According to PET-OMat-S (machine-learned potential), MnPd₁₀ (C2/m) (remark: without LO-TO splitting) has a highest optical phonon frequency at Γ of 197 cm^-1. At the DFT (PBEsol) level, Mg2SnSiN4 (I-4) (+2% uniaxial strain along [001]) (remark: without LO-TO splitting) shows a highest optical phonon frequency at Γ of 764 cm^-1. According to SevenNet-l3i5 (machine-learned potential), MgSiS₃ (C2/c) (remark: without LO-TO splitting) has a highest optical phonon frequency at Γ of 540 cm^-1. At the PET-MAD-S 1.6 (machine-learned potential) level, PbSn2HgS4 (Cmmm) (remark: without LO-TO splitting) shows a highest optical phonon frequency at Γ of 229 cm^-1.